First-principles data

otherwise uncovered germanium (001) surface with 2×1 periodicity, reaction SiHCl2* → SiHCl* + Cl* (decomposition of an adsorbed fragment; the group's Cl moves to a surface Ge atom that is bonded to its site, and its Si atom bonds to a surface Ge atom that is bonded to its site) at neighbouring atoms of two dimers in one row (Ge-SiHCl2 and Ge-H), 2.56 nm² cell / transition-state theory on RPBE//r2SCAN+rVV10 (remark: r2SCAN+rVV10 missed its lab check on barriers; a state with two lone dangling bonds may have a lower, spin-polarized form; the reference surface relaxed to a lower form) / log10 of the rate coefficient for crossing the barrier, in s⁻¹, at 300 °C 4.9 / log10 of the rate coefficient for crossing the barrier, in s⁻¹, at 400 °C 6.0 / log10 of the rate coefficient for crossing the barrier, in s⁻¹, at 500 °C 6.9